First-principles data

tetragonal In2Zr2Sc4ON (I4/mmm, no. 139) was studied in PBEsol, where its formation energy equals -1.3 eV/atom. Within r2SCAN+SOC, Cd3HgTl4Cl4 (I-42m) (+2.4% biaxial strain in the (001) plane) (remark: doubtful) is found to have a density of states within about 0.4 eV of the Fermi energy of 0.091 states/eV per atom. Within EAM (force field), cubic PdFe2 (Fd-3m, no. 227) is found to have a longitudinal sound velocity vl (polycrystalline) of 5.550 km s⁻¹, an isotropic aggregate VS of 2.849 km s⁻¹ and a Debye temperature from elastic constants of 405.8 K. rhombohedral GaTlCl6 (R-3, no. 148) was studied in r2SCAN, where its density equals 4.244 g/cm^3, its average nearest-neighbor distance equals 2.411 angstrom, its cell length a equals 6.228 angstrom, its cell parameter along the c axis equals 17.01 angstrom and its average distance between each Cl atom and its closest neighbour equals 2.379 angstrom.